Calculated properties

At the HSE06 level, rhombohedral InGa<sub>6</sub>P<sub>7</sub> (#160) shows a theoretical band gap of 1.97 eV. According to PET-OMat-S (machine-learned potential), hexagonal HfTiCSb (#187) (remark: without LO-TO splitting) has a highest zone-center phonon of 560 cm-1.